DFT results

Task: estimate the PBEsol+D3(BJ) result for Li2ZnCdIn2Se6 in P1 (remark: doubtful: it includes the strain energy of another functional's geometry).
Answer: energy of mixing from LiCdInSe3 and LiZnInSe3 in the Cm structure 1.000 meV/atom